At the DFT-r2SCAN level, orthorhombic CaSc₅Pd₆ (space group No. 65) shows an average volume per atom of 18.4 Å³ per atom. At the r2SCAN+U shifted to the HSE06 gap level, orthorhombic NaPbMnO₄ (space group No. 74) shows a theoretical absorption onset relative to the band gap of 0.91 eV, a lowest photon energy with direct absorption coefficient α_dir ≥ 10 μm⁻¹ of 3.85 eV, a linear absorption coefficient (direct transitions, 589 nm) of 0.090 per μm and a limiting efficiency of a 0.5-micrometre-thick solar cell based on the direct absorption spectrum of 7.3 %. At the DFT-r2SCAN level, cubic La₆Mg₂₃Sb (space group No. 225) shows an average QTAIM atomic volume of La of 29.6 Å³, an average QTAIM atomic volume of Mg of 25.0 Å³ and an average QTAIM atomic volume of Sb of 42.4 Å³. At the DFT-r2SCAN level, Mg4Ag (space group I4/m) shows an average volume per atom of 20.6 Å³ per atom. According to DFT-HSE06, C14H18Cl2N2 (space group C2) has a theoretical E_gap of 4.81 eV. At the DFT-r2SCAN level, tetragonal HfMnIn₅ (space group No. 123) shows an average volume per atom of 22.2 Å³ per atom. At the r2SCAN+SOC level, C5H5CdIN6O (space group P21/c) shows a VB spin splitting of 0.00 meV, a valence-band spin-splitting strength αv of 0.00 eV Å, a spin splitting ΔCB of 0.00 meV and a k-linear conduction-band spin-splitting coefficient of 0.00 eV Å. At the r2SCAN shifted to the HSE06 gap level, monoclinic LiNb₇O₁₂ (space group No. 14) shows a theoretical absorption onset relative to the band gap of 0.07 eV, a lowest photon energy with direct absorption coefficient α_dir ≥ 10 μm⁻¹ of 0.80 eV, a linear absorption coefficient (direct transitions, 589 nm) of 14 per μm and a limiting efficiency of a 0.5-micrometre-thick solar cell based on the direct absorption spectrum of 20.3 %.